Simulation summary

r²SCAN+rVV10 gives iPrOH adsorbed on AlN(0001), with NH2 on three in four of the top Al atoms and NH3 on the rest (molecular adsorbate, areal density 1.00 nm⁻²) (remark: the slab has an unscreened polarization field) a net atoms-in-molecules (Bader) charge on the adsorbate of -0.05 e and an adsorbate-induced shift of the vacuum level of 0.19 eV.

r²SCAN+rVV10 gives EtSH adsorbed on Si(110), with one H on each top Si atom (coverage 0.80 per nm², intact) a net atoms-in-molecules (Bader) charge on the adsorbate of 0.00 e and an adsorbate-induced shift of the vacuum level of 0.07 eV.

rev-vdW-DF2 predicts that CCH2OH adsorbed on the Ir(111) surface has a net QTAIM charge on the adsorbate of -0.26 e, a work function change upon adsorption at one adsorbate per 1.03 nm² of -0.06 eV and a highest harmonic vibrational frequency of the adsorbate of 3583 1/cm.

r²SCAN+rVV10 gives NH3/SrO-terminated tetragonal SrTiO3(001) (clean) (molecular adsorbate, areal density 0.83 nm⁻²) (remark: the real surface's reconstruction is left out) a net atoms-in-molecules (Bader) charge on the adsorbate of -0.05 e and an adsorbate-induced shift of the vacuum level of 0.02 eV.

r²SCAN+rVV10 predicts that trisilylamine adsorbed on amorphous InGaZnO4 with 6.9 OH per nm² (coverage 0.86 per nm², intact) (remark: one small patch, and a learned potential made the glass; the surface is metastable, as it has a lower form; at best metastable, as a reacted form is lower in r2SCAN+rVV10) has a net atoms-in-molecules (Bader) charge on the adsorbate of 0.04 e and an adsorbate-induced shift of the vacuum level of 0.12 eV.

rev-vdW-DF2 gives W((CH3)3CN)2(N(CH3)2) adsorbed on W(110) a net QTAIM charge on the adsorbate of -0.77 e, a work function change upon adsorption at one adsorbate per 1.78 nm² of -1.03 eV and a highest harmonic vibrational frequency of the adsorbate of 3022 1/cm.

r²SCAN+rVV10 gives SiH2(NEt2)2 adsorbed on TiN(111), with a full layer of O in the places of the next N (coverage 0.68 per nm², intact) (remark: an idealized termination; at best metastable, as a reacted form is lower in r2SCAN+rVV10; a bond of the surface opens) a net atoms-in-molecules (Bader) charge on the adsorbate of 0.22 e and a ΔΦ_ads of -2.03 eV.

r²SCAN+rVV10 predicts that BuPO3H2 adsorbed on bare Mo(110) (molecular adsorbate, areal density 0.65 nm⁻²) has a net atoms-in-molecules (Bader) charge on the adsorbate of -0.16 e and a ΔΦ_ads of -0.83 eV.

r²SCAN+rVV10 gives adsorbed HfCl4 on amorphous Ta2O5 at an OH coverage of 4.7 groups per nm² (molecular adsorbate, areal density 0.79 nm⁻²) (remark: distant slab atoms move, so it may depend on the cell's size; one small patch, and a learned potential made the glass; the surface is metastable, as it has a lower form) a net atoms-in-molecules (Bader) charge on the adsorbate of -0.06 e and an adsorbate-induced shift of the vacuum level of 1.47 eV.

rev-vdW-DF2 predicts that AlH3(N(CH3)3) adsorbed on Al-terminated θ-CuAl2(001) precovered with 1.1 acac per nm² (1.83 nm² cell, acac: acetylacetonate) has a net QTAIM charge on the adsorbate of -0.68 e, a work-function difference between the surface with and without the adsorbate of -0.59 eV and a highest harmonic vibrational frequency of the adsorbate of 3046 1/cm.

rev-vdW-DF2 predicts that CHCC* on Si-terminated PtSi(011) (setting with b < a < c) has a net QTAIM charge on the adsorbate of -1.59 e, a work function change upon adsorption at one adsorbate per 1.58 nm² of 0.07 eV and a highest harmonic vibrational frequency of the adsorbate of 3105 1/cm.

rev-vdW-DF2 gives Ru(CH3)Cp adsorbed on Ru(0001) a net QTAIM charge on the adsorbate of -0.42 e, a work function change upon adsorption at one adsorbate per 1.02 nm² of -0.97 eV and a highest harmonic vibrational frequency of the adsorbate of 3090 1/cm.

r²SCAN+rVV10 gives MnCp2 adsorbed on hydroxylated α-Al2O3(0001), with 15.3 bridging OH per nm² (coverage 0.73 per nm², intact) a net atoms-in-molecules (Bader) charge on the adsorbate of 0.00 e, an adsorbate-induced shift of the vacuum level of 0.12 eV and a modulus of the adsorbate's Hirshfeld-projected spin magnetic moment of 5.00 Bohr magnetons.

r²SCAN+rVV10 predicts that 1,3-dimethylimidazol-2-ylidene adsorbed on bare Cu(111) (molecular adsorbate, areal density 1.14 nm⁻²) has a net atoms-in-molecules (Bader) charge on the adsorbate of 0.11 e and a ΔΦ_ads of -2.06 eV.

rev-vdW-DF2 gives SiH adsorbed on Rh(211) a net QTAIM charge on the adsorbate of 0.65 e, a work function change upon adsorption at one adsorbate per 1.07 nm² of -0.01 eV and a highest harmonic vibrational frequency of the adsorbate of 2058 1/cm.

r²SCAN+rVV10 predicts that SiMe3(OMe) adsorbed on diamond(100)-(2×1), with one H on each dimer atom (molecular adsorbate, areal density 0.99 nm⁻²) has a net atoms-in-molecules (Bader) charge on the adsorbate of -0.01 e and an adsorbate-induced shift of the vacuum level of -0.22 eV.

rev-vdW-DF2 gives Mo(N(CH3)2)(NH) adsorbed on Mo/N-terminated β-Mo2N(001) a net QTAIM charge on the adsorbate of -0.58 e, a work function change upon adsorption at one adsorbate per 1.08 nm² of -0.63 eV and a highest harmonic vibrational frequency of the adsorbate of 3417 1/cm.

r²SCAN+rVV10 predicts that benzaldehyde adsorbed on bare monoclinic WO3(001) (molecular adsorbate, areal density 0.92 nm⁻²) has a net atoms-in-molecules (Bader) charge on the adsorbate of 0.09 e and an adsorbate-induced shift of the vacuum level of -1.59 eV.

r²SCAN+rVV10 predicts that H2O adsorbed on amorphous SiO2 with 4.1 Si-CH3 per nm² (coverage 0.69 per nm², intact) (remark: one small patch, and a learned potential made the glass) has a net atoms-in-molecules (Bader) charge on the adsorbate of -0.01 e and an adsorbate-induced shift of the vacuum level of 0.16 eV.

rev-vdW-DF2 gives RuCl(CO)3 on CsCl-type RuSi(110) terminated by both Ru and Si (remark: some starts fell apart, so it may be short-lived) a net QTAIM charge on the adsorbate of -1.00 e, a work function change upon adsorption at one adsorbate per 0.97 nm² of 0.52 eV and a highest harmonic vibrational frequency of the adsorbate of 1993 1/cm.

r²SCAN+rVV10 predicts that CO on unpassivated RuAl(110) (molecular adsorbate, areal density 1.00 nm⁻²) has a net atoms-in-molecules (Bader) charge on the adsorbate of -0.28 e and a ΔΦ_ads of 0.30 eV.

r²SCAN+rVV10 gives NbCl5 adsorbed on monolayer MoS2 (freestanding) (molecular adsorbate, areal density 0.72 nm⁻²) a net atoms-in-molecules (Bader) charge on the adsorbate of -0.02 e and an adsorbate-induced shift of the vacuum level of -0.18 eV.

rev-vdW-DF2 predicts that CHCCH on Ni/Si-terminated NiSi(111) with 10.4 preadsorbed Si atoms per nm² (periodic surface cell of 1.16 square nanometres) (remark: the surface itself rearranges) has a net QTAIM charge on the adsorbate of -2.48 e, a work-function difference between the surface with and without the adsorbate of -0.36 eV and a highest harmonic vibrational frequency of the adsorbate of 2976 1/cm.

r²SCAN+rVV10 gives iPrOH adsorbed on bare RuO2(110) (molecular adsorbate, areal density 0.85 nm⁻²) (remark: the slab's magnetism is unchecked; the slab's magnetism is probably much exaggerated) a net atoms-in-molecules (Bader) charge on the adsorbate of 0.16 e, a ΔΦ_ads of -0.85 eV and a modulus of the adsorbate's Hirshfeld-projected spin magnetic moment of 0.01 Bohr magnetons.